scheelite-type LuVO4 in I41/a, (001) surface, ending in 2 O over LuV; r2SCAN; surface energy 0.86 J/m2
Y$_{4}$GeN$_{3}$ in #194, (10$\bar{1}$0) face, terminated by Y$_{2}$GeN$_{2}$ over Y$_{4}$N$_{2}$; r2SCAN; surface energy 1.84 J/m2
SiO$_{2}$ in #2, (001) face, terminated by O over Si; r2SCAN; surface energy 1.30 J/m2; vs measured: SiO2 (amorphous): mean surface energy = 0.27 J/m² (surface enthalpy)
orthorhombic AgGaS$_{2}$, (110) face, terminated by AgS over Ag; r2SCAN; surface energy 0.55 J/m2